Simulation summary

BaSi$_{2}$ (space group P6/mmm, #191), Ni-for-Si substitution, 1-in-24 replacement; HSE06 hybrid DFT; density of states within about 0.4 eV of the Fermi energy: 0.369 states/eV per atom
NbRuPt2 (space group P4/mmm); HSE06 hybrid DFT; density of states within about 0.4 eV of the Fermi energy: 0.455 states/eV per atom